Simulation summary

Within r2SCAN+U, RbHg2UI6 [#148] is found to have a calculated minimum direct band gap of 1.07 eV and a calculated Eg^SOC of 1.02 eV.
Within HSE06 hybrid DFT, MgSe2 [#58] is found to have a calculated minimum direct band gap of 2.18 eV and a calculated Eg^SOC of 2.01 eV.